Calculated properties

amorphous multicomponent oxide with In, Ga and Zn cations in a mole ratio of 2:2:1, O atom (bonded to 1 In, 2 Ga and 1 Zn; to 1 In, 1 Ga and 1 Zn without the defect; 3.81 Å from the defect) at interstitial H (charge +1; as a hydroxyl; nearest metals Ga at 2.3 Å, Ga at 2.3 Å, Zn at 2.4 Å, Zn at 2.5 Å and In at 2.6 Å)
functional: DFT (r2SCAN)
remark: not checked against measurements; a learned potential made the glass; includes a lasting rearrangement of the glass; without the cell's charged background, about 0.2 eV higher per unit of positive charge; with the core hole its sign may differ
initial-state O 1s binding-energy shift (relative to its element's mean in the defect-free film): 0.79 eV
initial-state O 1s binding-energy shift (relative to the same atom without the defect): 0.71 eV

gas-phase reaction H2O → OH + H
functional: a collision-limit estimate on ωB97M-V//PBE0-D3(BJ) with Lindemann falloff
remark: not checked against measurements
log10 of an upper bound on the rate constant in s⁻¹ (300 °C, in 100 Pa of N2): -36.0

rutile-structured TiO2 with Ti-site Si substitution (1 in 8 f.u.), (101) epi layer, fully strained to SnO2, sp. gr. P1, a, b, c directions of the ideal rutile cell
functional: DFT (PBEsol)
remark: the same calculation in r2SCAN+rVV10 missed its lab check; the cell is polar, so this may be a frozen ferroelectric's response; r2SCAN+rVV10 missed a lab check of how strain shifts anatase's soft mode; undoped rutile TiO2 comes out much too soft
soft-mode frequency along a: 70 cm-1
soft-mode frequency along b: 70 cm-1
soft-mode frequency along c: 124 cm-1
soft-mode share of the ionic permittivity along a: 0.22
soft-mode share of the ionic permittivity along b: 0.46
soft-mode share of the ionic permittivity along c: 0.14

pristine (-111) facet of m-HfO2, N atom (in C9H24HfN3; bonded to 2 C and Hf, and to Hf of the surface; one of 2 alike) of the adsorbed product of the step Hf(NEtMe)4 → Hf(NEtMe)3* + NEtMe*, at a coverage of 0.76/nm²
functional: PBEsol ΔSCF on r²SCAN+rVV10 geometries
remark: its lab check passed, but had no case like this; the product may have lower forms
core-level N 1s binding energy (from the vacuum level of the adsorbate-free surface, calibrated to one measured line): 403.45 eV

HfN in Fm-3m, dissolved Mo, rich limits set by the pure elements or spontaneous vacancies, ignoring other compounds
functional: DFT (r2SCAN)
remark: not checked against measurements
equilibrium activation energy of diffusion as an interstitial, from its most stable site (Hf-rich): 9.77 eV
equilibrium activation energy of diffusion as an interstitial, from its most stable site (N-rich): 10.66 eV

Hf_Ru substitutional defect in the outermost plane of the stepped Ru(10-15) facet
functional: rev-vdW-DF2
remark: this method missed its lab check on pure metals
substitution energy (Hf taken from solid Hf, Ru returned to solid Ru): -1.86 eV
segregation energy (from the like site 3.9 Å deep, negative if this site is favored): -0.95 eV

tetragonal (P42/nmc) ZrO2 with Sn on 6.25% of the cation sites and uncompensated vacancies on 3.12% of the O sites, stress-free, one quasi-random Zr30Sn2O62 cell
functional: r²SCAN+rVV10
density: 6.103 g/cm³
effective polar phonon frequency: 225 cm-1

a-Ga-Zn-O (cation ratio Ga:Zn = 1:1), H atom (neighbours Zn at 1.59 Å (which has 4 O); nearest O at 2.61 and 2.66 Å) at interstitial H (charge -1; as H on metal; nearest metals Zn at 1.6 Å, Ga at 2.6 Å, Zn at 2.6 Å, Zn at 3.0 Å and Ga at 3.1 Å)
functional: HSE06 on r²SCAN geometries
remark: such values missed their lab check, which had only other elements; a learned potential made the glass; usually not the lowest form at this charge
quadrupole coupling C_Q of ²H: 0.064 MHz
field-gradient asymmetry η: 0.04

polar orthorhombic HfO2 (space group 29) with cation-site Sr at 3.12% and compensating O vacancies on 1.56% of the O sublattice, biaxially strained (+1%) (001) film, single Hf31SrO63 SQS, coherent polarization reversal by exchange of the polar and nonpolar spacer layers
functional: HSE06 on r²SCAN+rVV10 geometries
calculated band gap (at the transition state): 5.15 eV

decomposition of adsorbed SiI3N(C(CH3)(NCH(CH3)2))(CH(CH3)2) to adsorbed N,N'-diisopropylacetamidinate and adsorbed SiI3 on the Ni termination of δ-Ni2Si(100) (indexed with b < a < c), iPr-amd: N,N'-diisopropylacetamidinate
functional: harmonic transition-state theory on r²SCAN+rVV10//rev-vdW-DF2
remark: the same calculation in rev-vdW-DF2 missed its lab check on barriers; a lower, chelated state may have been missed; the path may rise further; only an estimate, as no saddle converged; further bonds break past the saddle
log10 of the forward rate constant in s⁻¹ (200 °C): 11.5
log10 of the forward rate constant in s⁻¹ (300 °C): 11.6
log10 of the forward rate constant in s⁻¹ (400 °C): 11.7

SnF4 (bulk) in I4/mmm, etch reaction SnF4(s) + 3 HCl(g) → SnFCl3(g) + 3 HF(g)
functional: RPBE//r²SCAN+rVV10
remark: only r2SCAN+rVV10 has a lab check's verdict
overall reaction energy per atom removed: -0.77 eV

aqueous Si–N bond cleavage in Si(OH)3-NH2 (Si3N4 cluster model) by H2O with the assistance of H3PO4, 3 additional explicit water molecules, 1 M etchant, associative mechanism
functional: ωB97M-V/C-PCM//B3LYP-D4
remark: this method missed its lab check
Gibbs energy of the reactant complex relative to the separated reactants (25 °C): -14.1 kJ/mol
Gibbs energy of the first transition state relative to the separated reactants (Si-O forms, 25 °C): 24.8 kJ/mol
Gibbs energy of the first intermediate relative to the separated reactants (adduct, 25 °C): 11.8 kJ/mol
Gibbs energy of the second intermediate relative to the separated reactants (adduct, 25 °C): -2.7 kJ/mol
Gibbs energy of the third transition state relative to the separated reactants (Si-N breaks, 25 °C): -1.5 kJ/mol
Gibbs energy of the product complex relative to the separated reactants (25 °C): -66.4 kJ/mol

bare W(100) surface, one impact of a neutral 25 eV He atom, incident along the normal, on a line that passes 1.18 Å from W at the top and 1.37 Å from W 1.5 Å below the top, slab at 0 K, at the moment of the greatest force on the projectile
functional: PBEsol on r²SCAN geometries
remark: not checked against measurements; one trajectory, not a mean
potential energy (relative to the slab at rest and the projectile far away): 19.56 eV

amorphous multicomponent oxide with In, Ga and Zn cations in a mole ratio of 5:1:3, O atom (bonded to 3 In; 3.06 Å from the defect) at an O vacancy (charge 0; the missing O was bonded to 3 In; nearest metals In at 2.0 Å, Zn at 2.2 Å, In at 2.4 Å, In at 2.5 Å and In at 2.9 Å)
functional: DFT (r2SCAN)
remark: not checked against measurements; a learned potential made the glass; the structure isn't a minimum in HSE06; it may ionize in a larger cell; with the core hole its sign may differ
initial-state O 1s binding-energy shift (relative to its element's mean in the defect-free film): 0.23 eV
initial-state O 1s binding-energy shift (relative to the same atom without the defect): 0.25 eV

SrTiO3 in Pm-3m, cubic perovskite structure, in tension along [100], other stresses relaxed
functional: DFT (r2SCAN)
remark: in r2SCAN the structure is unstable, or nearly so, even before it's strained
true tensile stress (at 15% tensile strain): 22.6 GPa
true tensile stress (at 17.5% tensile strain): 23.7 GPa
true tensile stress (at 20% tensile strain): 24.3 GPa
true tensile stress (at 22.5% tensile strain): 24.6 GPa
true tensile stress (at 25% tensile strain): 24.6 GPa
true tensile stress (at 27.5% tensile strain): 24.4 GPa

monoclinic HfO2, space group P21/c, with Sn substituted on 18.8% of the cation sublattice, fully relaxed, single Hf26Sn6O64 SQS
functional: r²SCAN+rVV10
mean Bader charge of Sn: 2.61 e
mean Bader charge of Hf: 2.73 e
mean Bader charge of O: -1.35 e